DFT results

- ordered Cd0.25Zn0.5Hg0.25Se in No. 82: HSE06 volume 26.0 Å3/atom
- Ti3NbFe2 in P4/mmm: PBEsol volume 13.9 Å3/atom
- ordered Mo0.5W0.5Se3 in No. 38: LDA volume 23.7 Å3/atom
- Ba2Sr4TiO8 in I4/mmm: rigid-ion Morse (force field) volume 18.4 Å3/atom